Calculated properties

Task: estimate the PBEsol on r2SCAN geometries result for one impact of a neutral 25 eV Ar atom on (0001) surface of β-Si3N4 bearing 6.0 F and 6.0 NH per nm² (θ_i = 0°, b = 0.15 Å from H at +0.7 Å and 0.52 Å from N at −0.2 Å relative to the top, T_slab = 0 K, at max force on the projectile) (remark: not checked against measurements; one trajectory, not a mean).
Answer: E_pot relative to the resting slab plus the isolated projectile 10.92 eV